First-principles data

formula, symmetry, system, method, remark, total-energy difference E − E(ordered R-3m) [meV atom⁻¹]
cubic TiAg, Fd-3m, -, HSE12s, doubtful: it includes the strain energy of another functional's geometry, -135.6
tetragonal CaZrN2, P4/mmm, "ordering with P2/m symmetry, 67% of pairs unlike", N12, doubtful: it includes the strain energy of another functional's geometry, 236.9
rhombohedral PbMgSSe, R-3m, "ordering with R3m symmetry, 12% of pairs unlike", DFT-r2SCAN, -, 4.179
ZrTi3S8, C2/m, -, HSE06+D3, -, -0.117
tetragonal Ca2BiI, P4/mmm, "ordering with P2/m symmetry, 67% of pairs unlike", MACE-MPA-0 (machine-learned potential), -, 65.65
monoclinic Sb2AsTe, C2/m, -, PBEsol+SOC, doubtful: it includes the strain energy of another functional's geometry, 30.68
cubic LiYbTe2, Fd-3m, -, DFT-HSE06, -, 0.167
orthorhombic ThBi, Imma, -, DFT (LDA), doubtful: it includes the strain energy of another functional's geometry, -82.76
Pt3PdSe8, P2/m, -, SOGGA11, doubtful: it includes the strain energy of another functional's geometry, -2.692
tetragonal Ba2PdS, P4/mmm, -, HSE12s, doubtful: it includes the strain energy of another functional's geometry, -4.783
orthorhombic silver indium selenide, Imma, -, MS1, doubtful: it includes the strain energy of another functional's geometry, 18.21
rhombohedral Ba4AgAu2Bi, R3m, "ordering with R3m symmetry, 75% of pairs unlike", GAM, doubtful: it includes the strain energy of another functional's geometry, -2.148